Calculated properties

Within r2SCAN+rVV10, tetragonal SrTiO3(001) (SrO termination), clean at the outset, carrying 14.9 adsorbed HF per nm² (lateral cell area of 1.21 nm²) (remark: a rebuilt layer, which a real surface needn't reach; from a provisional projection) is found to have an average ICOHP of the intact O–Sr back bonds before surface modification (lifted surface O bonded to 2 added H) of -0.74 eV and an average ICOHP of the intact O–Sr back bonds after modification for a lifted surface O atom bonded to 2 added H of -0.83 eV.